Simulation summary

## ScHf2N3 in Immm
r²SCAN results
ρ(300 K) for 8 nm × 8 nm wire from r2SCAN: 19.2 micro-ohm cm

## Hf2SnB2 in R-3m
r²SCAN results
ρ(300 K) for 8 nm × 8 nm wire from r2SCAN: 23.0 micro-ohm cm

## Sc6ZrN7 in R-3
r²SCAN results
ρ(300 K) for 8 nm × 8 nm wire from r2SCAN: 43.5 micro-ohm cm

## NbW3 in Fm-3m
r²SCAN results
ρ(300 K) for 8 nm × 8 nm wire from r2SCAN: 17.2 micro-ohm cm

## Zr3B4S in P-6m2
r²SCAN results
ρ(300 K) for 8 nm × 8 nm wire from r2SCAN: 41.4 micro-ohm cm

## BaCu9Zn4 in I4/mcm
r²SCAN results
ρ(300 K) for 8 nm × 8 nm wire from r2SCAN: 22.9 micro-ohm cm

## HoBeB4 in Cmmm
r²SCAN results
ρ(300 K) for 8 nm × 8 nm wire from r2SCAN: 15.9 micro-ohm cm

## VCr2Si6 in I4/mmm
r²SCAN results
ρ(300 K) for 8 nm × 8 nm wire from r2SCAN: 38.6 micro-ohm cm

## Ti6Os5Cd in P4/mmm
r²SCAN results
ρ(300 K) for 8 nm × 8 nm wire from r2SCAN: 47.7 micro-ohm cm

## La2Ni2I in C2
r²SCAN results
ρ(300 K) for 8 nm × 8 nm wire from r2SCAN: 116.9 micro-ohm cm

## Ti3Ag3C2 in R-3m
r²SCAN results
ρ(300 K) for 8 nm × 8 nm wire from r2SCAN: 30.5 micro-ohm cm

## Mg6B2N in P-6m2
r²SCAN results
ρ(300 K) for 8 nm × 8 nm wire from r2SCAN: 23.6 micro-ohm cm

## ScCuAl4 in P4/mmm
r²SCAN results
ρ(300 K) for 8 nm × 8 nm wire from r2SCAN: 22.7 micro-ohm cm

## Ta3Be2GaC in Fd-3m
r²SCAN results
ρ(300 K) for 8 nm × 8 nm wire from r2SCAN: 183.5 micro-ohm cm

## YNi2Cu2Zn in Cmmm
r²SCAN results
ρ(300 K) for 8 nm × 8 nm wire from r2SCAN: 15.9 micro-ohm cm

## HfTa2Nb5 in P4/mmm
r²SCAN results
ρ(300 K) for 8 nm × 8 nm wire from r2SCAN: 43.4 micro-ohm cm